We ran HSE06 ΔSCF on r²SCAN geometries on a Zn atom (with a share of the trapped electrons; neighbours O at 1.97, 1.98 and 2.00 Å; nearest metal In at 2.80 Å; 4.17 Å from the defect) at interstitial H (charge -1; as a hydroxyl; nearest metals Zn at 2.4 Å, Zn at 2.4 Å, Zn at 2.6 Å, Zn at 2.8 Å and Zn at 2.9 Å) in amorphous oxide of In and Zn in the atomic ratio 1:5 (remark: not checked against measurements; a learned potential made the glass; it may ionize in a larger cell; metals trap two of the electrons, and in HSE06 such forms are almost never as stable as charge +1; includes a lasting rearrangement of the glass; without the cell's charged background, about 0.2 eV higher per unit of positive charge) and found that its Zn 2p binding energy relative to the average for zinc in the defect-free film is -0.05 eV.
When a C atom (in CH3Al; bonded to 3 H and Al) of the adsorbed product of the step O-AlMe2* + H → O-AlMe* + CH4 (earlier: AlMe3 monomer binds at O-H and loses Me as CH4) on α-cristobalite SiO2(101) with 4.9 single silanols per nm² (coverage 0.61 per nm²) is calculated with r²SCAN on r²SCAN+rVV10 geometries (remark: the product may have lower forms), the ground-state Bader charge of C is -0.68 e, the Bader charge of C with the core hole (hole charge included) is -1.35 e and the adsorbate Bader electron gain in the core-hole state (overstates charge transfer) is 0.13.
When gaseous Ga(NCO)2 (name: bis(isocyanato)gallium) is calculated with binary-encounter-Bethe (BEB) theory on Hartree-Fock orbitals with an ωB97M-V threshold (remark: not checked against measurements), the ⟨σ_ion v⟩ for Maxwellian electrons at kT_e = 2 eV is 1.7e-16 m³/s, the ⟨σ_ion v⟩ for Maxwellian electrons at kT_e = 3 eV is 1.4e-15 m³/s, the ⟨σ_ion v⟩ for Maxwellian electrons at kT_e = 5 eV is 1e-14 m³/s and the ⟨σ_ion v⟩ for Maxwellian electrons at kT_e = 10 eV is 5.8e-14 m³/s.
When the reaction WCl* → W* + Cl* on Si-terminated tetragonal WSi2(112) is calculated with harmonic transition-state theory on optB88-vdW//rev-vdW-DF2 (remark: the same calculation in rev-vdW-DF2 missed its lab check on barriers), the log10 of the rate constant of the forward reaction in s⁻¹ at 200 °C is -2.2, the log10 of the rate constant of the forward reaction in s⁻¹ at 300 °C is 0.3, the log10 of the rate constant of the forward reaction in s⁻¹ at 400 °C is 2.1 and the log10 of the reverse rate coefficient in s⁻¹ per surface site at 300 °C, for unit coverages of the reacting species is 8.9.
When the initial uptake of SiCl4 with no inhibitor on Si(110), with one H on each top Si atom versus amorphous SiO2 with 4.1 OH per nm² (precursor at 10 Pa) is calculated with transition-state theory on ωB97M-V//r²SCAN+rVV10 (no better than guessing on published processes) (remark: r2SCAN+rVV10 missed its lab check on sticking probabilities; first steps on ideal surfaces, not a film's selectivity; one patch of a glass that a learned potential made; the limits are for a further step that takes 1 s or no time; the reference surface relaxed to a lower form; the slab has a lower form; this approach missed its lab check on selectivity), the lower limit of log10 of the uptake rate on H-terminated Si(110) over that on SiO2 (400 °C) is -15.6, the lower limit of log10 of the uptake rate on H-terminated Si(110) over that on SiO2 (500 °C) is -13.5, the lower limit of log10 of the uptake rate on H-terminated Si(110) over that on SiO2 (600 °C) is -11.9, the upper limit of log10 of the uptake rate on H-terminated Si(110) over that on SiO2 (400 °C) is -8.5, the upper limit of log10 of the uptake rate on H-terminated Si(110) over that on SiO2 (500 °C) is -7.3 and the upper limit of log10 of the uptake rate on H-terminated Si(110) over that on SiO2 (600 °C) is -6.4.
When the polar Pca2₁ phase of Hf0.5Zr0.5O2 with 6.25 cat.% La and compensating vacancies on 1.56% of O sites (biaxially strained (+1%) (111) film, single Hf15Zr15La2O63 SQS, coherent polarization reversal, O-crossing path through Pbcm (cation planes traversed)) is calculated with r²SCAN+rVV10, the volume per cation site at the transition state is 34.02 Å3 and the theoretical band-gap energy (at the transition state) is 4.05 eV.
We ran r²SCAN+rVV10 on free-standing monolayer 2H-WTe2 and found that its theoretical electronic band gap is 1.18 eV.
When an O atom (bonded to 2 In and 1 Ga; 3.47 Å from the defect) at an O vacancy holding one H (charge -1; as H on metal; the missing O was bonded to 2 In and 1 Ga; nearest metals Ga at 1.5 Å, In at 1.7 Å, In at 2.3 Å, Ga at 3.8 Å and In at 3.9 Å) in a-InGaZnO (In:Ga:Zn = 2:1:1) is calculated with HSE06 on r²SCAN geometries (remark: such values missed their lab check; a learned potential made the glass; metals trap two of the electrons, and in HSE06 such forms are almost never as stable as charge +1), the C_Q(¹⁷O) is 5.59 MHz.
When the gas-phase reaction CCl4 → CCl3 + Cl is calculated with a collision-limit estimate on ωB97M(2)//PBE0-D3(BJ) (remark: not checked against measurements), the log10 k∞ (s⁻¹), upper bound, 200 °C is -13.5, the log10 k∞ (s⁻¹), upper bound, 300 °C is -8.0 and the log10 k∞ (s⁻¹), upper bound, 400 °C is -4.2.
We ran DFT (r2SCAN) on an In atom (bonded to 6 O; 2.64 Å from the defect) at an O vacancy holding two H (charge +2; as one H on metal and a hydroxyl; the missing O was bonded to 2 In, 1 Ga and 1 Zn; nearest metals Ga at 1.7 Å, Zn at 2.0 Å, In at 2.6 Å, In at 2.9 Å and Ga at 3.1 Å) in low-density a-InGaZnO4 (ρ = 5.53 g/cm³) (remark: such values missed their lab check, which had only other elements; a learned potential made the glass) and found that its indium-115 quadrupolar coupling C_Q is -454 MHz and its EFG asymmetry parameter η is 0.24.
When a C atom (bonded to 3 H and C; one of 2 alike) of intact adsorbed acetylacetone (enol) on bare InP (110) substrate (adsorbed at an areal density of 0.68/nm²) is calculated with r²SCAN ΔSCF on r²SCAN+rVV10 geometries (remark: not checked against measurements), the shift in carbon 1s binding energy from that of carbon bonded to 3 H and one C and lying 1.50 Å from its heavy neighbour in gaseous acetylacetone (Hacac) is -0.43 eV, the initial-state part of the C 1s shift (relative to C bonded to 3 H and C in gaseous Hacac, 1.50 Å from its heavy neighbour) is 1.05 eV and the final-state (screening) part of the C 1s shift (relative to C bonded to 3 H and C in gaseous Hacac, 1.50 Å from its heavy neighbour) is -1.48 eV.
When Pd single atom + V_S(top) in free-standing 1T-ZrS2 monolayer (in its adsorbed configuration, reached from the upper face) is calculated with r²SCAN+rVV10, the q_Bader(Pd) is -0.74 e, the Hirshfeld spin moment of Pd is 0.00 μB, the total magnetic moment is 0 μB and the minimum Pd–Zr distance is 2.68 Å.
We ran LAK + Boltzmann transport with a constant mean free path on Hf3P2 (Pnma, #62) (r2SCAN-optimized geometry with lattice parameters b < c < a) (remark: not checked against measurements) and found that its transverse ordinary magnetoresistance Δρ/ρ0 (three-axis mean, B × mean free path = 100 T·nm) is 2.8 %, its transverse ordinary magnetoresistance Δρ/ρ0 (three-axis mean, B × mean free path = 1000 T·nm) is 55 %, its longitudinal orbital MR (three-axis average, field × mean free path = 100 T nm) is 1.0 % and its longitudinal orbital MR (three-axis average, field × mean free path = 1000 T nm) is 16 %.
When gaseous PF2 (name: phosphorus difluoride) is calculated with ωB97M-V//ωB97X-D3(BJ), the energy change of the cation on relaxation from the neutral geometry is -0.28 eV and the negative-ion energy change on relaxing from the neutral's geometry is -0.22 eV.
We ran RPBE//rev-vdW-DF2 on the reaction RhF6* + B* → RhF5* + BF* on the Rh(111) surface (remark: this method puts whole depositions too far uphill) and found that its reaction energy with each species adsorbed separately is -2.88 eV.
When the decomposition of surface-bound MoOCl4 to surface-bound MoCl4 and oxygen adatom on Mo(321) is calculated with RPBE//rev-vdW-DF2 (remark: it probably has a faster way to split; only an estimate, as no saddle converged; further bonds break past the saddle), the activation energy (Ea) relative to the adsorbed reactant state is 0.18 eV and the apparent activation energy relative to the gas-phase reactant is -4.47 eV.
We ran scalar-relativistic r²SCAN on an isolated pair of neutral Mg and Cr atoms (lowest electronic state found, relative to the separate atoms) (remark: not checked against measurements) and found that its V(r = 1 Å) is 64.13 eV, its V(r = 1.1 Å) is 42.11 eV, its V(r = 1.2 Å) is 27.92 eV, its V(r = 1.3 Å) is 19.13 eV, its V(r = 1.4 Å) is 13.36 eV and its V(r = 1.5 Å) is 9.579 eV.
When a C atom (bonded to 3 H and N; one of 6 alike) of intact adsorbed ZrCp(NMe2)3 on bare MgO(100) (coverage 0.71 per nm²) is calculated with HSE06 ΔSCF on r²SCAN+rVV10 geometries (remark: its lab check passed, but had no case like this; a bond of the surface opens), the C 1s core-electron binding energy (CEBE) from the adsorbate-free substrate's vacuum level on a scale anchored to one measured line is 290.03 eV.
When diffusion of the W(Ti)-V(Ti) complex in anatase (TiO2) (path: the lowest for long-range travel along one line, charge -2) is calculated with hybrid DFT (HSE06) (remark: not checked against measurements), the migration barrier is 2.86 eV, the activation volume for migration (positive when the barrier increases with pressure) is 2.5 Å3, the rate of change of the diffusion barrier with equibiaxial tensile strain in the (001) plane is 225 meV/%, the min. dE_m/dε over orientations (uniaxial stress ∥ [100], tensile ε > 0) is 66 meV/% and the (∂Em/∂ε)_max over orientations, uniaxial stress along [100], tension positive is 112 meV/%.
When a Si atom (bonded to 2 F, and to O and Ir of the surface) of intact adsorbed SiF2 on Ir(111), with a quarter layer of O in fcc hollows (2×2) (coverage 0.98 per nm²) is calculated with r²SCAN ΔSCF on r²SCAN+rVV10 geometries (remark: its lab check passed, but had no case like this; a bond of the surface opens), the Si 2p3/2 BE (vs. EF, one-point calibration to experiment) is 100.52 eV.
When gaseous Ru(CH2CHCHCH2)(PhEt) (10 Pa in 100 Pa of N2, PhEt: ethylbenzene) is calculated with unimolecular rate theory on PBE0-D3(BJ) (remark: the same calculation in ωB97M-V missed its lab check on main-group rates), the common logarithm of the upper bound to the total one-step unimolecular thermal decomposition rate in s⁻¹ at 100 °C is -22.2, the common logarithm of the upper bound to the total one-step unimolecular thermal decomposition rate in s⁻¹ at 200 °C is -13.3, the common logarithm of the upper bound to the total one-step unimolecular thermal decomposition rate in s⁻¹ at 300 °C is -7.5, the common logarithm of the upper bound to the total one-step unimolecular thermal decomposition rate in s⁻¹ at 400 °C is -3.5 and the temperature at which the maximum estimate of the total one-step unimolecular dissociation rate reaches 0.01 s⁻¹ is 445 °C.
We ran HSE06 (partly with r²SCAN force constants) + T-matrix and Boltzmann transport on Na(Ga) in ZB GaAs (charge -2, defect conc. 1E20 cm-3, w/o free-carrier scattering) (remark: the same calculation in r2SCAN missed its lab check on dopants that give free carriers; the defect's scattering is probably a little low) and found that its loss of lattice thermal conductivity (LTC) at 300 K is 55 % and its increase in inverse thermal conductivity at 300 K is 27 m K/kW.
When P42/nmc tetragonal ZrO2, Co on 3.12% of cation sites, compensating O vacancies on 1.56% of O sites (zero stress, one Zr31CoO63 special quasirandom structure (SQS)) is calculated with r²SCAN+rVV10 (remark: not checked against measurements), the shortest axis of the pseudocubic unit cell is 5.081 Å, the intermediate pseudocubic lattice constant is 5.081 Å and the maximum pseudocubic lattice parameter is 5.186 Å.
When Ge(Ti) in ordered PbZr0.5Ti0.5O3 (R3m, #160) is calculated with r²SCAN with HSE06 band edges (remark: a charge may not be stable; a further charge may be stable), the highest stable charge q is 1 e and the lowest thermodynamically stable charge state is 0.00 e.